Computed values

r²SCAN+rVV10 gives a single Ir adatom on free-standing pristine graphene under 2% biaxial tensile strain (remark: this method missed its lab check) a binding energy (at its deepest site, against the free atom, positive if bound) of 1.36 eV, an energy relative to the free atom (at the transition state for passing through) of 5.47 eV, an energy relative to bulk Ir (at its deepest site) of 6.23 eV and an energy relative to bulk Ir (at the transition state for passing through) of 13.05 eV.
r2SCAN predicts that a-In-Zn-O (In:Zn = 1:3) containing an H_i defect (charge q = 0, H threefold coordinated to Zn at 1.72, 2.02 and 2.02 Å, with its closest O 2.13 Å away) (remark: a learned potential made the glass) has a Bader charge of H of -0.19 e.
B2GP-PLYP-D3(BJ)//ωB97X-D3(BJ) predicts that the gas-phase ion-pair formation e⁻ + AlH(SMe) → Al(SMe)⁺ + H⁻ + e⁻ (remark: not checked against measurements) has a thermochemical threshold energy at 0 K of 9.40 eV.
ωB97M-V//ωB97X-D3(BJ) predicts that gaseous CrO2Br (name: bromodioxochromium) (remark: not checked against measurements; spin-contaminated) has an anion vertical detachment energy of 4.09 eV.
r2SCAN gives an O atom (bonded to 3 In; 3.58 Å from the defect) at interstitial H (charge +1; as a hydroxyl; nearest metals Ga at 2.5 Å, In at 2.6 Å, In at 2.8 Å, Zn at 2.8 Å and Ga at 2.8 Å) in amorphous InGaZnO4 (remark: such values missed their lab check; a learned potential made the glass) a quadrupole coupling C_Q of ¹⁷O of 5.15 MHz and a field-gradient asymmetry η of 0.09.
r²SCAN on HSE06 geometries gives a titanium vacancy (V_Ti) in rutile TiO2 in P4_2/mnm (charge 0, spin 1, about C1 symmetry, nucleus: Ti with 6 O at 1.75 to 2.41 Å, 3.12 Å from the atom with the most spin) (remark: the state is in doubt; in a test radical the isotropic part was over 25% off the all-electron value) an isotropic ⁴⁷Ti hyperfine coupling a of -0.18 MHz and an axial ⁴⁷Ti hyperfine coupling b (A∥ = a + 2b) of -0.69 MHz.
HSE06 gives H_i near the a-SiO2/a-InGaZnO4 interface (z = 4.1 Å into a-SiO2 (z = 0 at interface 2), nearest bonded atoms 1 O at q = +1 and 1 Si at q = -1) (remark: one site in one model) a net spin moment (charge state 0) of 1 μB, an intrinsic atomic orbital (IAO) charge of the H atom (charge state 0) of 0.01 e and a largest Hirshfeld spin of one atom, on H (charge state 0) of 0.85 μB.
r2SCAN gives the asymmetric 46.4° grain boundary (12 -11 5)/(16 -3 -5) (Σ29) in L12 Al3Sc a radius of the largest interstitial hole, to the nearest nucleus of 2.42 Å.
r2SCAN predicts that an In atom (bonded to 5 O at 2.06 to 2.21 Å) in a-InGaZnO (In:Ga:Zn = 2:1:2) (quenched structure 2, no defects) (remark: such values missed their lab check, which had only other elements; a learned potential made the glass) has a quadrupole coupling C_Q of ¹¹⁵In of 116 MHz and a field-gradient asymmetry η of 0.84.
r²SCAN + T-matrix and Boltzmann transport gives Fe on C's site in 3C-SiC in F-43m (charge +2, 2 unpaired electrons, Fe relaxed off the site, like an interstitial beside a vacancy, no free-carrier scattering, 1e20 defects/cm³) (remark: this method missed its lab check on dopants that give free carriers; the defect's scattering is probably a little low; leaves out scattering by the defect's spin or reorientation; may not be converged in the phonon mesh) a lattice thermal conductivity at 200 K of 278 W/(m K), a lattice thermal conductivity at 400 K of 154 W/(m K) and a lattice thermal conductivity at 600 K of 112 W/(m K).
transition-state theory on optB88-vdW//r²SCAN+rVV10 predicts that the reaction Mo(PhEt)2 → Mo(PhEt)* + PhEt* (Mo(PhEt)2 = bis(ethylbenzene)molybdenum) at a full inhibitor layer of pyridine (bound by pyridine → C5H4N* + ½ H2; 4.5 per nm²), less one molecule per cell, on clean (100)-oriented TiN surface (1.78 nm² periodic slab, gas held at 10 Pa) (remark: not checked against measurements; from a constrained structure, not a true saddle; with estimated vibrations) has a log10 of the rate constant of the reaction from the adsorbed state in s⁻¹ (250 °C) of -37.1.
transition-state theory on r²SCAN+rVV10 predicts that the reaction [C4H10O3P]* + Ru(dmbd)(CO)3 → [C4H10O3P]Ru(dmbd)(CO)2* + CO (Ru(dmbd)(CO)3 = tricarbonyl(2,3-dimethylbutadiene)ruthenium) at a full inhibitor layer of butylphosphonic acid (bound by BuPO3H2 → PC4H10O3* + ½ H2; 5.4 per nm²), less one molecule per cell, on bare copper(111) (1.48 nm² periodic slab, gas held at 10 Pa) (remark: not checked against measurements; from a constrained structure, not a true saddle; the final products' energy is unknown; the reference layer relaxed to a lower form; with estimated vibrations) has a log10 of the net rate per site in s⁻¹, ignoring competing reactions (150 °C) of -40.4, a log10 of the net rate per site in s⁻¹, ignoring competing reactions (250 °C) of -33.4 and a log10 of the net rate per site in s⁻¹, ignoring competing reactions (350 °C) of -28.6.
B3LYP-D4/C-PCM predicts that the breaking of the Si-O bond in a cluster model of SiO2, Si(OSiH3)3-OH, on reaction with HCl in the aqueous phase (adduct-free direct pathway, 1 M etchant as a preformed complex, 3 added explicit waters) (remark: this method missed its lab check) has a Gibbs energy rise at 25 °C (between the two points that set ωB97M-V's barrier) of 86.6 kJ/mol.
scalar-relativistic MP2 gives an isolated neutral Cl–Cu atom pair (ΔE = E_pair − ΣE_atom, lowest electronic state identified) (remark: not checked against measurements) an interaction energy (1.1 Å apart) of 36.63 eV, an interaction energy (1.2 Å apart) of 21.85 eV, an interaction energy (1.3 Å apart) of 12.06 eV, an interaction energy (1.4 Å apart) of 5.622 eV, an interaction energy (1.5 Å apart) of 1.478 eV and an interaction energy (1.6 Å apart) of -1.099 eV.
PBE0-D3(BJ)//ωB97X-D3(BJ) gives the gas-phase dissociative electron attachment e⁻ + AlMe2(O2CH) → AlMe(O2CH)⁻ (rearranged) + CH3 (remark: not checked against measurements) a thermochemical threshold energy at 0 K of 2.52 eV.
ωB97M(2) with measured sublimation enthalpies and rev-vdW-DF2's formation energy of the solid predicts that the gas-to-solid reaction forming one IrSi(s) from IrF6(g) and 4/5 Si2H6(g), with 3/5 SiHF3(g) and 21/5 HF(g) as by-products (remark: the same calculation in ωB97M-V missed its lab check) has a reaction enthalpy at 298 K of -11.15 eV.
HSE06 on r²SCAN geometries gives an In atom (bonded to 5 O at 2.07 to 2.40 Å) in a-InGaZnO (In:Ga:Zn = 2:1:1) (quenched structure 1, no defects) (remark: such values missed their lab check, which had only other elements; a learned potential made the glass) a quadrupole coupling C_Q of ¹¹⁵In of 182 MHz.
LAK + Boltzmann transport with a constant mean free path gives HfB12 in Fm-3m (geometry optimized at the r²SCAN level) (remark: the same calculation in r2SCAN missed its lab check) an apparent carrier density from the size of the mean Hall coefficient at 295 K of 2.74 ×10²² cm⁻³ and a Hall mobility at 295 K per nm of mean free path of 1.74 cm²/(V s).
r2SCAN gives an aluminum vacancy (V_Al) in CuAl2 in I4/mcm (remark: not checked against measurements) a migration volume (along c) of 3.0 Å³, a Vineyard attempt frequency (along c) of 2.5 THz and a magnitude of the saddle's imaginary frequency (along c) of 3.7 THz.
rev-vdW-DF2 predicts that the reaction Ir(Me-amd)(CO)* → Ir(CO)* + Me-amd* on Al/Ir-terminated IrAl(110) (Me-amd: N,N'-dimethylacetamidinate) (remark: this method puts whole depositions too far uphill) has a reaction energy (each species adsorbed separately) of 0.44 eV.
r2SCAN gives the 15 O atoms (those within 4 Å of the defect) at an O vacancy holding one H (charge -1; as H on metal; the missing O was bonded to 1 In, 1 Ga and 2 Zn; nearest metals Zn at 1.4 Å, Ga at 1.6 Å, Zn at 2.3 Å, In at 2.4 Å and Ga at 3.4 Å) in amorphous In-Ga-Zn oxide (In:Ga:Zn = 1:3:2) (remark: not checked against measurements; a learned potential made the glass; it may ionize in a larger cell; metals trap two of the electrons, and in HSE06 such forms are almost never as stable as charge +1; without the cell's charged background, about 0.2 eV higher per unit of positive charge) a mean initial-state O 1s binding-energy shift (relative to the same atoms without the defect) of -0.16 eV.
harmonic transition-state theory on RPBE//rev-vdW-DF2 gives the reaction AlClI* → AlI* + Cl* on Al-terminated Al3Ti(110) a log10 of the forward rate constant in s⁻¹ (200 °C) of 8.7, a log10 of the forward rate constant in s⁻¹ (300 °C) of 9.4, a log10 of the forward rate constant in s⁻¹ (400 °C) of 9.8 and a log10 of the backward rate constant in s⁻¹ (300 °C, per site at unit coverages) of 11.8.
rev-vdW-DF2 predicts that NbCl5(ads) on NbSi2(10-12) with Si termination has a shortest bond from adsorbate Nb to surface Si of 2.56 Å, a shortest bond from adsorbate Nb to surface Nb of 3.34 Å, a shortest bond from adsorbate Cl to surface Si of 2.18 Å, a shortest bond from adsorbate Cl to surface Nb of 2.50 Å and a longest Nb-Cl bond length within the adsorbate of 2.77 Å.
r2SCAN gives N at the coincidence interface of Ru(0001) with Ta-terminated WC-type TaN(0001) (most stable site, one solute atom per 1.01 nm², matched at 16:13 surface cells, rotated by 13.9°, TaN strained by 2.2% and 2.2%) (remark: an idealized interface, with no sites tried inside the TaN) a shortest N-Ru distance from the solute of 2.09 Å, a shortest N-Ta distance from the solute of 2.17 Å, a Bader charge of the N solute of -1.46 e and a Voronoi volume of the N solute of 10.4 Å³.